Computed values

transition-state theory on r²SCAN+rVV10 run on W (110), bare, reaction Mo(C6H6)2 → C12H11Mo* + H* (by C-H scission) at a full inhibitor layer of butanethiol (bound by BuSH → C4H9* + S* + ½ H2; 2.7 per nm²), less one molecule per cell,, 1.48 nm² surface unit cell, gas-phase pressure of 10 Pa (remark: not checked against measurements; a higher saddle may lie on the way; a spectator ligand has slipped on or left its metal; a structure isn't fully relaxed; an unconfirmed saddle; the inhibitors move aside, over an unknown barrier; with estimated vibrations) finished: log10 of the probability of reaction per gas-surface collision at 250 °C = 0.0